DFT (r2SCAN) run on V_O near the a-Al2O3/a-InGaZnO4 interface, a-InGaZnO4 side of interface 2, d = 6.6 Å (remark: one site in one model; one charge is only metastable; the glass itself may hold the carrier; includes a wider rearrangement of the stack; a lower structure may be missing; the same calculation in HSE06 missed its lab check) finished: defect level (+2/+1) above E_V of a-InGaZnO4 = 1.97 eV, defect level (+2/0) above E_V of a-InGaZnO4 = 1.68 eV
DFT (r2SCAN) run on missing O atom near the interface of amorphous SiO2 with amorphous InGaZnO4, atomistic model 2, a-InGaZnO4 side of interface 1, d = 1.2 Å (remark: one site in one model; a metastable level in HSE06; the glass itself may hold the carrier; the same calculation in HSE06 missed its lab check) finished: defect level (+1/0) above E_V of a-InGaZnO4 = 1.29 eV